Simulation summary

Calculations on Au2PdSn in I-4m2 with MACE-MPA-0 (machine-learned potential) yield a formation energy of -0.2 eV/atom.